Simulation summary

Formula, System, Theory, Remark, "EB(O 1s) − ⟨EB(O 1s, defect-free film)⟩ [eV]"
amorphous InGaZnO4 cooled from the melt at 270 K/ps, "O atom (neighbours Zn at 1.96 Å (which has 2 O), Zn at 1.97 Å (4 O), In at 2.16 Å (6 O), In at 2.23 Å (5 O); 3.18 Å from the defect) at interstitial H (charge -1; as H on metal; nearest metals Zn at 1.6 Å, Ga at 2.4 Å, Ga at 2.6 Å, Zn at 3.3 Å and Zn at 3.4 Å)", HSE06 ΔSCF on r2SCAN geometries, "not checked against measurements; a learned potential made the glass; usually not the lowest form at this charge; includes a lasting rearrangement of the glass; without the cell's charged background, about 0.2 eV higher per unit of positive charge", 0.15